Within PET-MAD-S 1.6+D3(BJ) (machine-learned potential), HHgCl3 (space group P-1) (at 3 GPa) (remark: without LO-TO splitting) is found to have a top optical phonon of 2502 cm⁻¹.

tetragonal Pt5AlGe (space group P4/mmm) was studied in HSE (remark: without LO-TO splitting), where its top optical phonon equals 250 cm⁻¹.